LaBiAl2O6 (P-3m1) | DFT (r2SCAN) | lattice parameter a: 3.620 Å | lattice parameter c: 11.61 Å | ρ: 6.274 g cm⁻³ | ⟨dNN⟩: 1.961 Å
TaWSTe3 (P3m1, No. 156), at 2 GPa | rev-vdW-DF2 | lattice parameter a: 3.451 Å | lattice parameter c: 13.37 Å | ρ: 9.389 g cm⁻³ | ⟨dNN⟩: 2.663 Å | shortest S–X distance (X in the first shell): 2.456 Å | longest S–X distance (X = first-shell neighbor): 2.456 Å
Co2SSb2O (Pm, No. 6), -1.5% biaxial strain in the (010) plane | DFT-PBE | lattice parameter a: 4.630 Å | lattice constant b: 3.617 Å | lattice parameter c: 5.635 Å | ρ: 7.205 g cm⁻³ | ⟨dNN⟩: 2.200 Å | shortest S–X distance (X in the first shell): 2.188 Å
SnTiBa2O6 (P4mm, No. 99), +1% biaxial strain in the (001) plane | DFT-PBE | lattice parameter a: 5.840 Å | lattice parameter c: 4.178 Å | ρ: 6.260 g cm⁻³ | ⟨dNN⟩: 2.163 Å | shortest Ba–X distance (X in the first shell): 2.892 Å | longest Ba–X distance (X = first-shell neighbor): 2.985 Å
HfCdRb2Se4 (P-6m2, No. 187), -0.75% biaxial strain in the (0001) plane | DFT-PBE | lattice parameter a: 4.688 Å | lattice parameter c: 15.02 Å | ρ: 4.518 g cm⁻³ | ⟨dNN⟩: 2.771 Å | shortest Se–X distance (X in the first shell): 2.533 Å | longest Se–X distance (X = first-shell neighbor): 2.706 Å
Mo2W (P-3m1, No. 164) | DFT-PBEsol | lattice parameter a: 4.439 Å | lattice parameter c: 2.718 Å | ρ: 13.45 g cm⁻³ | ⟨dNN⟩: 2.716 Å | shortest W–X distance (X in the first shell): 2.718 Å | longest W–X distance (X = first-shell neighbor): 2.720 Å
In3AlO6 (R3) | DFT-PBE | lattice parameter a: 5.392 Å | lattice parameter c: 14.26 Å | ρ: 6.485 g cm⁻³ | ⟨dNN⟩: 2.017 Å
GaInSe2 (I222, No. 23), -2% biaxial strain in the (001) plane | DFT-PBE | lattice parameter a: 6.486 Å | lattice constant b: 7.834 Å | lattice parameter c: 8.221 Å | ρ: 5.446 g cm⁻³ | ⟨dNN⟩: 2.677 Å | shortest In–X distance (X in the first shell): 2.630 Å
Pt2ZrSe6 (P-3m1, No. 164), +2.4% biaxial strain in the (0001) plane | rev-vdW-DF2 | lattice parameter a: 3.850 Å | lattice parameter c: 15.96 Å | ρ: 7.745 g cm⁻³ | ⟨dNN⟩: 2.608 Å | shortest Pt–X distance (X in the first shell): 2.549 Å | longest Pt–X distance (X = first-shell neighbor): 2.556 Å
Ba2PbO4 (Pbam) | DFT (r2SCAN) | lattice parameter a: 6.533 Å | lattice constant b: 10.64 Å | lattice parameter c: 3.605 Å | ρ: 7.232 g cm⁻³ | ⟨dNN⟩: 2.338 Å; vs expt.: Ba2PbO4 (tetragonal, I4/mmm): density 7.34 g/cm³
SnCuAg2 (P3m1, No. 156) | DFT-PBEsol | lattice parameter a: 3.037 Å | lattice parameter c: 8.762 Å | ρ: 9.442 g cm⁻³ | ⟨dNN⟩: 2.719 Å
NiIr2NbTi2 (Pmma, No. 51) | DFT-PBE | lattice parameter a: 13.43 Å | lattice constant b: 2.915 Å | lattice parameter c: 4.577 Å
LaSrAgTeO6 (F-43m, No. 216) | DFT-PBE | lattice parameter a: 8.368 Å | ρ: 6.324 g cm⁻³ | ⟨dNN⟩: 2.175 Å
Sn3GeO4 (Cm, No. 8) | rev-vdW-DF2 | lattice parameter a: 5.024 Å | lattice constant b: 4.623 Å | lattice parameter c: 11.84 Å | ρ: 5.956 g cm⁻³ | ⟨dNN⟩: 2.081 Å | ∠(a, c) of the conventional cell: 91.32 °
Ge4SSeTe2 (Pm, No. 6) | rev-vdW-DF2 | lattice parameter a: 4.459 Å | lattice constant b: 4.012 Å | lattice parameter c: 11.39 Å | ρ: 5.353 g cm⁻³ | ⟨dNN⟩: 2.582 Å | ∠(a, c) of the conventional cell: 90.66 °
Al3Ni2Pt (Fmm2, No. 42), +2.4% uniaxial strain along [100] | DFT (r2SCAN) | lattice parameter a: 4.852 Å | lattice constant b: 8.227 Å | lattice parameter c: 8.117 Å | ρ: 8.065 g cm⁻³ | ⟨dNN⟩: 2.434 Å | shortest Al–X distance (X in the first shell): 2.424 Å